A two-dimensional crystal of rhombohedral Bi2GeS2Te2 (R3m, No. 160) (layer count 1) was studied in rev-vdW-DF2 (remark: doubtful), where its electron affinity equals 5.4 eV.
The (11-20) surface of wurtzite InP (P63mc) (6.3 Å film) was studied in HSE06@PBE, where its electron affinity equals 4.0 eV. Experimentally, InP (F-43m) has an electron affinity of 4.4 eV (300 K).
Within PBEsol, a (11-20)-oriented rhombohedral AlInS3 surface (R3c, No. 161) (6.3 Å thick) is found to have an electron affinity of 4.9 eV.
a (010)-oriented monoclinic CGeSi3 surface (Cm, No. 8) (3.5 Å thick) was studied in PBEsol, where its electron affinity equals 4.3 eV.
Within PBE, the (10-10) surface of Cs3RbBr2I2 (R-3m) (6.0 Å film) is found to have an electron affinity of 1.8 eV.
a (110)-oriented tetragonal N5Sc4Y surface (I4/m, No. 87) (15.3 Å thick) was studied in LAK, where its electron affinity equals 3.4 eV.
The (10-10) surface of wurtzite InSb (P63mc) (11.9 Å film) was studied in LDA, where its electron affinity equals 4.2 eV. Experimentally, InSb (zincblende, F-43m) has an electron affinity of 4.59 eV (298 K).
A (111) film of SrF2 (about 10 Å thick, with H for the outermost F) was studied in revPBE, where its electron affinity equals 1.1 eV.